{"compound": "Au₈Ag", "system": "(110)-cut slab, ~12 Å slab cut parallel to the {100} planes of the cubic parent structure", "method": "PBEsol", "work function [eV]": 5.1}
{"compound": "stannite-type Cu₂CdSnSe₄", "system": "Cr_{Sn}, 1 out of 4", "method": "r2SCAN", "substitution energy [eV]": 0.1}
{"compound": "Hf3Se2", "system": "neutral Se vacancy in a sheet, 20-atom cell", "method": "WC", "remark": "doubtful", "work function [eV]": 3.8}
{"compound": "In4Se3S2", "space_group": "C2/m", "system": "Ge substituting for In (next to 3 S and 3 Se), 1 in 12", "method": "r2SCAN", "density of states within about 0.4 eV of the Fermi level [states/eV per atom]": 0.216}
{"compound": "Mn₃Si", "space_group": "No. 225", "system": "Bi_{Si}, 25% Bi doping", "method": "r2SCAN", "remark": "doubtful: the cells may be in different spin or electronic states, so their differences needn't come from the stated change", "lattice constant a [Å]": 5.927, "mean distance from the doped site to its 8 nearest neighbours [Å]": 2.680, "change in volume per atom [%]": 20.48}
{"compound": "ordered Sr₀.₇₅Ca₀.₂₅S", "space_group": "No. 65", "system": "P_{S} (next to 1 Ca and 5 Sr), 1 out of 16", "method": "HSE06", "calculated widest gap near the Fermi level [eV]": 1.514, "calculated gap between filled and empty levels [eV]": 1.230, "net spin moment of the cell [μB]": 1}
{"compound": "Cs₂LiIrBr₆(112̄0) surface", "space_group": "No. 164", "system": "11.2-Å-thick slab", "method": "LDA", "electron affinity [eV]": 3.9}
{"compound": "Zr₄SiC₂P(112̄0) surface", "space_group": "No. 187", "system": "8.4-Å-thick slab", "method": "HSE12", "remark": "doubtful: it includes the strain energy of another functional's geometry", "surface energy [J/m2]": 2.1}